{"compound": "In₄Al₃P₆As", "space_group": "R3m", "system": "V_In⁰ defect (site 2 of 4), periodic cell with 42 atoms", "method": "DFT (r2SCAN)", "remark": "doubtful", "theoretical largest energy gap near the Fermi level [eV]": 1.145}